Computed values

Calculations on CaLaFeVO6 in No. 7 with r²SCAN+U (remark: One compound that might be among its lowest competing phases, Ca3Fe2V3O12 (structure by analogy, space group Ia-3d, with 80 atoms in its primitive cell), went uncalculated, so the energy above the hull may be too low) yield a convex hull distance ΔE_hull of 18 meV/atom.